Simulation summary

crystal  space group  functional  valence spin splitting [meV]  valence spin splitting coefficient α [eV Å]  conduction spin splitting [meV]  conduction spin splitting coefficient α [eV Å]
matlockite-type lead fluorobromide  -  r2SCAN with spin–orbit coupling  0.00  0.00  0.00  0.00
CaLaAgTe3  P2_1/m  r2SCAN with spin–orbit coupling  0.00  0.00  0.00  0.00